Calculations on the forward step Al(N(CH3)3)* → Al* + N(CH3)3* on the mixed Al/Sc-terminated Al3Sc(111) surface with optB88-vdW//rev-vdW-DF2 (remark: this method puts whole depositions too far uphill) yield a reaction energy for separately adsorbed reactants and products of 0.01 eV.

Calculations on the reaction PH3(g) → PH2* + H* (dissociative adsorption; PH2 goes to the Si atom and H to the P atom) at the two atoms of one dimer (bare Si and bare P) on clean Si(001)-(2×1) (surface cell area 2.36 nm²) with RPBE//r2SCAN+rVV10 (remark: not checked against measurements) yield an E(product) − E(separated reactants) of -1.00 eV.

With optB88-vdW//rev-vdW-DF2, we obtain for CH2C* + O* -> CHC* + OH* on W (110) (remark: not checked against measurements) a reaction energy for separately adsorbed reactants and products of 0.22 eV.

With RPBE//rev-vdW-DF2, we obtain for the decomposition of adsorbed C6H6 to an adsorbed CCHCHCHCHCH ring and an adsorbed hydrogen atom on Ru(10-11) (remark: not checked against measurements) a reaction energy for separately adsorbed reactants and products of -0.03 eV.

Calculations on the reaction MoO2Cl2 → MoO2Cl* + Cl* at a full inhibitor layer of 3-hexyne (bound by hexyne → C6H9* + ½ H2; 3.3 per nm²) on bare molybdenum(110) (1.54 nm² surface unit cell) with rev-vdW-DF2//r2SCAN+rVV10 (remark: not checked against measurements) yield an adsorbed-product state energy with respect to the isolated reactants of -2.26 eV.

With optB88-vdW//r2SCAN+rVV10, we obtain for the reaction O-H* + SiMe2(tBu)(NMe2) → O-SiMe2(tBu)* + HNMe2 (SiMe2(tBu)(NMe2) = (tert-butyl)(dimethylamino)dimethylsilane) on methyl-terminated amorphous SiO2 with residual OH (2.8 Si-CH3 and 1.4 OH per nm²), a model of SiOCH (1.45 nm² surface unit cell) (remark: not checked against measurements; one patch of a glass that a learned potential made; the slab may have a lower form) an adsorbed-product state energy with respect to the isolated reactants of -1.69 eV, a ΔE_rxn (separated reactants → separated products) of -1.14 eV and a desorption energy E_des of the gas-phase product of 0.55 eV.

Calculations on the reaction O-[C6H11]* + Hf(NMe2)4 → O-Hf(NMe2)3* + [C6H11]NMe2 (Hf(NMe2)4 = tetrakis(dimethylamido)hafnium) at a full inhibitor layer of 3-hexyne (bound by hexyne + H* → C6H11*; 2.5 per nm²), less one molecule per cell, on amorphous HfO2 with 6.7 OH per nm² (1.19 nm² cell) with optB88-vdW//r2SCAN+rVV10 (remark: not checked against measurements; one patch of a glass that a learned potential made; the separated products may be too high) yield a ΔE_rxn (separated reactants → separated products) of -1.09 eV.

With rev-vdW-DF2 on r2SCAN+rVV10 geometries, we obtain for the reaction P-O + HF → P-F + H-O of one molecule with one P-O bond in BPSG oxide with atomic ratios B/Si = 3/14 and P/Si = 2/14 (simulation cell Si28B6P4O75) (one reaction site chosen for a low transition state: 1.56 Å bond, attacked P 4-fold coordinated by O, leaving O linked to 1 P and 1 Si at 147° from the bond) (remark: the same calculation in r2SCAN+rVV10 missed its lab check on reaction energies; the glass is a bond-switching model) an energy of the product minus that of the free molecule plus the empty glass of -0.43 eV.

Calculations on SiBr2N(CH3)2* dissociation to SiBrN(CH3)2* + Br* over the hexagonal MoSi2(10-11) surface with Si termination with rev-vdW-DF2 (remark: not checked against measurements; the surface itself rearranges) yield a reaction energy for separately adsorbed reactants and products of -0.79 eV.

Calculations on the dissociation of adsorbed SiCl3N(CH3)2 into adsorbed SiCl2N(CH3)2 and adsorbed Cl on the Si-terminated (021) surface of C49-TiSi2 (indexed with a < c < b) with RPBE//rev-vdW-DF2 (remark: not checked against measurements) yield a reaction energy for separately adsorbed reactants and products of -0.51 eV.

Calculations on the surface reaction NH3_ads + Cl_ads → NH2_ads + HCl_ads on Al-terminated θ-CuAl2(001) with RPBE//rev-vdW-DF2 (remark: not checked against measurements) yield a reaction energy for separately adsorbed reactants and products of 1.05 eV.

Calculations on the reaction O-H* + MoF6 → O-MoF5* + HF on a-Ta2O5 slab with 4.7 surface OH per nm² (1.27 nm² surface unit cell) with ωB97M-V//r2SCAN+rVV10 (remark: not checked against measurements; one patch of a glass that a learned potential made; other bonds change too; the slab has a lower form) yield an adsorbed-product state energy with respect to the isolated reactants of -1.85 eV, a ΔE_rxn (separated reactants → separated products) of -1.39 eV and a desorption energy E_des of the gas-phase product of 0.47 eV.